First-principles data

We ran r2SCAN+U shifted to the HSE06 gap on triclinic Al18Ca3CrO48SiY9 (P1, #1) and found that its long-wavelength refractive index is 1.88, its optical dielectric constant is 3.55, its refractive index at a wavelength of 589 nm is 2.03, its double refraction at long wavelengths is 0.020, its birefringence value (Δn) at λ = 589 nm is 0.187 and its photon energy at which the direct absorption coefficient reaches 1 μm⁻¹ is 1.89 eV.
We ran r2SCAN shifted to the HSE06 gap on monoclinic Ca3O8P2 (P2_1/c, #14) and found that its long-wavelength refractive index is 1.55, its optical dielectric constant is 2.40, its refractive index at a wavelength of 589 nm is 1.56, its double refraction at long wavelengths is 0.030, its birefringence value (Δn) at λ = 589 nm is 0.030 and its V_d is 69. Experiment gives Ca3O8P2 (P21/c) a refractive index of 1.588 (α, at 589 nm, least principal value) and a size of the birefringence of 0.003 (α).